Compound & Symmetry & System & Theory & Result \\
\hline
BaHfNi4Al6 & P6/mmm & +2.4% biaxial strain in the (0001) plane & PBEsol & lattice constant a 5.398 Å; lattice constant c 7.775 Å; density 6.030 g/cm³; mean distance to the nearest neighbour 2.572 Å; shortest distance from Al to its first shell of neighbours 2.444 Å; longest distance from Al to its first shell of neighbours 2.699 Å \\
Li$_{2}$TaNbO$_{6}$ & R3 & ε_[11$\bar{2}$0] = +1.6%, uniaxial & PET-MAD-S 1.6 (machine-learned potential) & volume 11 Å³ per atom \\